Computed values

Compound, Symmetry, Functional, Volume [Å³/atom]
LaRh2PtB, P4/mmm, HSE06 hybrid DFT, 15.7
CsCl-type AlPt, -, r2SCAN meta-GGA, 14.4
Mg3Zn3GeO8, C2/m, SevenNet-l3i5 (machine-learned potential), 10.5
CaMgS2, Cmcm, PET-MAD-S 1.6 (machine-learned potential), 22.3
TaMnIrAl, F-43m, BLYP, 14.9
InAl4Sb3As2, I-4m2, DFT-LDA, 27.2
Ti3GeO8, C222, DFT (PBEsol), 11.2
Fr3CsPt2H4, Amm2, DFT (PBEsol), 25.7